gas-phase reaction Mo(NEtMe)5 → Mo(NEtMe)4 + NEtMe
functional: PBE0-D3(BJ)
Mo-N internuclear distance to the outgoing ligand in the undissociated reactant: 2.117 angstrom
total WMBO to the leaving ligand: 0.70
compliance-based force constant of the bond that breaks: 179 N/m
Bader charge of the leaving ligand in the reactant: -0.53 e
unrelaxed electronic dissociation energy: 240 kJ/mol

gas-phase reaction MoO2Cl2(NH3) → MoO2Cl2 + NH3
functional: PBE0-D3(BJ)
Mo-N internuclear distance to the outgoing ligand in the undissociated reactant: 2.296 angstrom
total WMBO to the leaving ligand: 0.35
compliance-based force constant of the bond that breaks: 100 N/m
Bader charge of the leaving ligand in the reactant: 0.16 e
unrelaxed electronic dissociation energy: 131 kJ/mol